DFT results

Ti2Mo4Ge3C3 (space group No. 15) was studied in r²SCAN, where its ħω_p equals 3.78 eV, its vF,rms equals 3.59 ×10⁵ m/s, its ρλ equals 13.2 ×10⁻¹⁶ Ω m², its min. plasma freq. equals 3.21 eV, its maximum plasma frequency equals 4.20 eV and its ρ × λ (best axis) equals 10.7 ×10⁻¹⁶ Ω m².
Within r2SCAN+rVV10, C8H18N4O6 (space group P21/c) is found to have an effective mass of holes in the a direction of 9.7 m₀, a hole mass along the b-axis of 29 m₀ and a hole effective mass mh* normal to the (001) plane of 37 m₀.